Computed values

| crystal | symmetry | system | theory | mean radial shift ⟨Δr⟩ of the defect's first neighbours (negative if inward) [Å] | maximum host-atom displacement Δr_max [Å] |
|---|---|---|---|---|---|
| HfMoC | Pnma | neutral Hf vacancy, 24-atom cell | DFT-PBE | -0.022 | 0.110 |